Calculated properties

Crystal  Symmetry  Case  Method  Remark  Result
α-tantalum hemicarbide  P-3m1  -  HSE12s  -  density of states within about 0.4 eV of the Fermi level 0.210 states/eV per atom
Ruddlesden-Popper Sr<sub>3</sub>Fe<sub>2</sub>O<sub>7</sub>  -  C<sub>O</sub> defect (site 1 of 3), 1 out of 28  r2SCAN meta-GGA  -  density of states within about 0.4 eV of the Fermi level 0.148 states/eV per atom; net spin moment of the cell 29.22 μB; largest spin moment on one atom 3.424 μB
HfZrNbS6  -  neutral Nb-on-Zr antisite in a sheet, 36-atom cell  r²SCAN+SOC  -  density of states within about 0.4 eV of the Fermi level 0.361 states/eV per atom
Ba<sub>3</sub>Ti<sub>2</sub>S<sub>7</sub>  I4/mmm  Te<sub>S</sub> defect (site 3 of 3), 1 out of 14  DFT (PBEsol)  -  density of states within about 0.4 eV of the Fermi level 0.205 states/eV per atom
Hf<sub>5</sub>Si<sub>3</sub>  P6<sub>3</sub>/mcm  Au<sub>Hf</sub> defect (8-fold site), 1 out of 20  r²SCAN+SOC  -  density of states within about 0.4 eV of the Fermi level 0.500 states/eV per atom
ZrCuAgSi<sub>2</sub>  F222  -  optPBE-vdW  -  density of states within about 0.4 eV of the Fermi level 0.316 states/eV per atom; energy of mixing from ZrCu2Si2 and ZrAg2Si2 in the I4/mmm structure 34.51 meV/atom
Rh<sub>9</sub>Co<sub>2</sub>Zn  P4/mmm  neutral V<sub>Co</sub> defect, periodic cell with 48 atoms  r2SCAN meta-GGA  -  density of states within about 0.4 eV of the Fermi level 1.060 states/eV per atom; spin polarisation near the Fermi level -23.73 %; net spin moment of the cell 29 μB; largest spin moment on one atom 2.276 μB
Zr4NS  I41md  -  optB86b-vdW  -  density of states within about 0.4 eV of the Fermi level 0.539 states/eV per atom
MoAl<sub>5</sub>  C2/c  Y<sub>Mo</sub> defect, 1 out of 6  r2SCAN meta-GGA  -  density of states within about 0.4 eV of the Fermi level 0.250 states/eV per atom
Y15LuAs2P6Te8  Cm  -  optB88-vdW  -  density of states within about 0.4 eV of the Fermi level 0.370 states/eV per atom
VB (vanadium monoboride)  P2<sub>1</sub>/m  -  TASK  -  density of states within about 0.4 eV of the Fermi level 0.292 states/eV per atom
Au<sub>5</sub>Ag<sub>2</sub>Cu  C2/m  neutral Cu<sub>i</sub> defect, periodic cell with 32 atoms  MS-B86bl  -  density of states within about 0.4 eV of the Fermi level 0.297 states/eV per atom
Ir4SiGe  Pmn21  -  r²SCAN+SOC  -  density of states within about 0.4 eV of the Fermi level 0.491 states/eV per atom
MnCu<sub>2</sub>Al Heusler alloy  -  neutral Cu<sub>Mn</sub> defect, periodic cell with 32 atoms  DFT (PBEsol)  -  density of states within about 0.4 eV of the Fermi level 0.402 states/eV per atom; spin polarisation near the Fermi level -19.69 %; net spin moment of the cell 23.79 μB; largest spin moment on one atom 3.303 μB
Ti<sub>3</sub>Sn<sub>6</sub>S<sub>6</sub>PSe<sub>11</sub>  Cm  -  DFT-LDA  -  density of states within about 0.4 eV of the Fermi level 0.441 states/eV per atom
Tl<sub>2</sub>VF<sub>6</sub>  Fm-3m  -  r2SCAN meta-GGA  doubtful: the run may have ended in a false, metastable or unconverged electronic or spin state  density of states within about 0.4 eV of the Fermi level 0.462 states/eV per atom
Ir2Rh  Immm  -  HSE06 hybrid DFT  -  density of states within about 0.4 eV of the Fermi level 0.735 states/eV per atom
Y5Sn3  P63/mcm  Lu substituting for Y (15-fold site), 1 in 20  rev-vdW-DF2  -  density of states within about 0.4 eV of the Fermi level 0.681 states/eV per atom
HfTi<sub>7</sub>N<sub>4</sub>  Imm2  -  mBEEF  -  density of states within about 0.4 eV of the Fermi level 0.475 states/eV per atom
fluorite-type AuIn<sub>2</sub>  -  -  r2SCAN meta-GGA  -  density of states within about 0.4 eV of the Fermi level 0.329 states/eV per atom
Pd<sub>2</sub>Au  I4/mmm  Ga<sub>Au</sub> defect, 1 out of 9  r²SCAN+SOC  -  density of states within about 0.4 eV of the Fermi level 1.002 states/eV per atom
HfCr<sub>2</sub>Al<sub>5</sub>  C2/m  -  HSE06 hybrid DFT  -  density of states within about 0.4 eV of the Fermi level 0.380 states/eV per atom
Ru4Co4Cu8Al15Cd  I4mm  -  SCAN  -  density of states within about 0.4 eV of the Fermi level 0.306 states/eV per atom; spin polarisation near the Fermi level -4.77 %; largest spin moment on one atom 0.700 μB
TaW3S7Te  P3m1  Cl substituting for S (site 3 of 7), 1 in 28  HSE06+D3(BJ)  doubtful: the cells may differ in a second way, such as a distortion that only some of them made, so their differences needn't come from the stated change  density of states within about 0.4 eV of the Fermi level 0.165 states/eV per atom
MgYPd  P-62m  Ag<sub>Mg</sub> defect, 1 out of 9  HSE06 hybrid DFT  -  density of states within about 0.4 eV of the Fermi level 0.609 states/eV per atom
W<sub>3</sub>Mo<sub>2</sub>Si<sub>10</sub>  I4/mmm  Sb<sub>Si</sub> defect (site 2 of 5), 10% Sb-doped  HSE06 hybrid DFT  -  density of states within about 0.4 eV of the Fermi level 0.164 states/eV per atom
LaAuZnAs2  P3m1  -  BEEF-vdW  -  density of states within about 0.4 eV of the Fermi level 0.114 states/eV per atom
YZnRhGe<sub>2</sub>  I-4m2  neutral V<sub>Y</sub> defect, periodic cell with 25 atoms  r2SCAN meta-GGA  -  density of states within about 0.4 eV of the Fermi level 0.486 states/eV per atom
infinite-layer SrCuO2  P4/mmm  Sc substituting for Sr, 1 in 8  optB88-vdW  -  density of states within about 0.4 eV of the Fermi level 0.178 states/eV per atom
TiMo<sub>2</sub>Mn  F-43m  neutral Ti<sub>Mn</sub> defect, periodic cell with 32 atoms  r2SCAN meta-GGA  -  density of states within about 0.4 eV of the Fermi level 0.726 states/eV per atom
CaAu<sub>8</sub>Al<sub>4</sub>  C2/m  neutral Al<sub>i</sub> defect, periodic cell with 26 atoms  r2SCAN meta-GGA  -  density of states within about 0.4 eV of the Fermi level 0.285 states/eV per atom
Pt<sub>14</sub>BiSi<sub>20</sub>  Pm  intermediate defect pair  HSE06 hybrid DFT  -  density of states within about 0.4 eV of the Fermi level 0.240 states/eV per atom